## platinum dialuminide in Fm-3m, diffusion of interstitial chlorine, Cl adjacent to 2 Al and 2 Pt at the highest saddle of the three-dimensional diffusion path, with host Al shifted out of lattice positions
DFT (r2SCAN) results
energy ħω of the lower of the two Cl modes transverse to the diffusion path (frozen lattice): 20 meV
vibrational quantum of Cl for the higher of two modes orthogonal to the reaction coordinate (rigid host): 38 meV

## OsAl in Pm-3m, Cl trapped at a vacancy of Al, Cl next to 4 Al and 3 Os, one Os atom moved from its own site to a site of Al
DFT (r2SCAN) results
smallest ħω of the three localized Cl modes in a rigid host lattice: 19 meV
second-lowest of the three local vibrational mode energies of Cl (host atoms fixed): 19 meV
highest vibrational mode energy ħω of Cl (host atoms fixed): 33 meV

## titanium mononitride in Fm-3m, Cl bound to the Ti vacancy, Cl with 6 N and 4 Ti neighbors
DFT (r2SCAN) results
smallest ħω of the three localized Cl modes in a rigid host lattice: 38 meV
second-lowest of the three local vibrational mode energies of Cl (host atoms fixed): 38 meV
highest vibrational mode energy ħω of Cl (host atoms fixed): 51 meV

## CoAl in Pm-3m, interstitial Cl, most stable site, Cl next to 4 Co and 2 Al
DFT (r2SCAN) results
remark: run without spin, though r2SCAN would give the crystal moments
smallest ħω of the three localized Cl modes in a rigid host lattice: 41 meV
second-lowest of the three local vibrational mode energies of Cl (host atoms fixed): 56 meV
highest vibrational mode energy ħω of Cl (host atoms fixed): 57 meV

## ZrN in Fm-3m, interstitial Cl, most stable site, Cl takes a site of N and pushes that atom out, Cl next to 4 N and 6 Zr, host N displaced off the lattice sites
DFT (r2SCAN) results
smallest ħω of the three localized Cl modes in a rigid host lattice: 42 meV
second-lowest of the three local vibrational mode energies of Cl (host atoms fixed): 42 meV
highest vibrational mode energy ħω of Cl (host atoms fixed): 47 meV

## tantalum heminitride in P-31m, Cl bound to the Ta vacancy, Cl with 5 Ta and 4 N neighbors
DFT (r2SCAN) results
smallest ħω of the three localized Cl modes in a rigid host lattice: 22 meV
second-lowest of the three local vibrational mode energies of Cl (host atoms fixed): 31 meV
highest vibrational mode energy ħω of Cl (host atoms fixed): 42 meV

## ruthenium metal in P6_3/mmc, interstitial chlorine atom, another low-energy configuration, Cl with 4 neighboring Ru, 1.50 Å from the closest Ru site of the perfect crystal
DFT (r2SCAN) results
smallest ħω of the three localized Cl modes in a rigid host lattice: 58 meV
second-lowest of the three local vibrational mode energies of Cl (host atoms fixed): 58 meV
highest vibrational mode energy ħω of Cl (host atoms fixed): 66 meV

## ruthenium monoaluminide in Pm-3m, Cl bound to the Ru vacancy, Cl with 8 Al and 3 Ru neighbors
DFT (r2SCAN) results
smallest ħω of the three localized Cl modes in a rigid host lattice: 13 meV
second-lowest of the three local vibrational mode energies of Cl (host atoms fixed): 16 meV
highest vibrational mode energy ħω of Cl (host atoms fixed): 22 meV

## copper dialuminide in I4/mcm, Cl bound to the Cu vacancy, 4 Al and 2 Cu around Cl, after a single Al atom has migrated from its regular site to one normally occupied by Cu
DFT (r2SCAN) results
smallest ħω of the three localized Cl modes in a rigid host lattice: 22 meV
second-lowest of the three local vibrational mode energies of Cl (host atoms fixed): 24 meV
highest vibrational mode energy ħω of Cl (host atoms fixed): 28 meV